{"compound": "In6P2As3Sb", "space_group": "P2/m, #10", "system": "neutral Sb_P defect, 24-atom cell, from the pure elements", "method": "PBEsol", "defect formation enthalpy ΔHf [eV]": 0.04}
{"compound": "Pd6HfGe4", "space_group": "P-6m2, #187", "method": "AM05", "theoretical energy band gap [eV]": 0.00}
{"compound": "RbLaS2(11-20) surface", "space_group": "R-3m, #166", "system": "8.5 Å film", "method": "HSE06", "E_vac − E_CBM [eV]": 1.46}
{"compound": "HfZrPtTe6", "space_group": "P3m1, #156", "method": "LDA", "N(E) within ~0.4 eV of EF [states/eV per atom]": 0.308}
{"compound": "CoPtNi3Al3", "space_group": "P4mm, #99", "system": "neutral Ni_Co defect, 32-atom cell", "method": "BEEF-vdW", "N(E) within ~0.4 eV of EF [states/eV per atom]": 0.691}
{"compound": "RbAgPtF6", "space_group": "P312", "method": "PBEsol", "unit-cell parameter a [Å]": 6.000, "lattice parameter c [Å]": 5.555}
{"compound": "Co2GaGe2", "space_group": "P-3m1", "system": "(0001) surface, 9.4 Å film", "method": "r²SCAN", "mean distance to the closest neighbouring atom [Å]": 2.375, "vertical distance between the film's topmost and bottommost nuclei [Å]": 7.942, "minimum distance between any two atoms [Å]": 2.352}
{"compound": "Ti10Si7", "space_group": "P-31m, #162", "system": "neutral Si_i defect, 34-atom cell", "method": "r²SCAN+D3(BJ)-ATM", "N(E) within ~0.4 eV of EF [states/eV per atom]": 0.606}
{"compound": "ZnMoN2", "space_group": "P6_3/mmc, #194", "method": "MACE-MPA-0 (machine-learned potential)", "remark": "without LO-TO splitting", "maximum zone-center phonon frequency (no LO-TO splitting) [1/cm]": 583}
{"compound": "ZrTi2Fe3(110) surface", "space_group": "P4/mmm, #123", "system": "8.4 Å film", "method": "BEEF-vdW", "total magnetic moment per atom [μB/atom]": 0.19}
{"compound": "SrLaAuSTe2", "space_group": "Cmcm", "system": "(010) surface, 7.2 Å film", "method": "HSE06", "E_vac − E_CBM [eV]": 2.88}
{"compound": "CaPb2O2Cl2", "space_group": "C2/m, #12", "method": "r²SCAN+rVV10", "remark": "doubtful", "hole effective mass (harmonic mean over directions) [mₑ]": 3.015}